Simulation summary

compound & symmetry & method & result & expt. \\
\hline
Mg2SiO4 & Cmc21 & HSE06 & computed least direct gap 6.75 eV; computed band gap with spin-orbit coupling 6.75 eV & Mg2SiO4 (forsterite, Pnma): band gap 8.8 eV (298 K, approximate value), optical gap 7.5 eV (single crystal, onset of absorption, possibly excitonic, band gap may be higher, optical transmission) \\
monoclinic CuScSnS3 & #11 & HSE06 & computed least direct gap 2.09 eV; computed band gap with spin-orbit coupling 1.56 eV; computed least direct gap with spin-orbit coupling 2.08 eV & - \\
monoclinic Cs2Mo2O7 & #12 & HSE06 & computed least direct gap 5.25 eV; computed band gap with spin-orbit coupling 5.15 eV & - \\
monoclinic NaVF6 & #12 & HSE06 & computed least direct gap 5.11 eV; computed band gap with spin-orbit coupling 5.11 eV & - \\